DFT results

Rb2HfCl2I4 (C2/m), +1% [100] uniaxial strain, lateral dimensions fixed
functional: HSEsol
calculated electronic band gap: 3.3 eV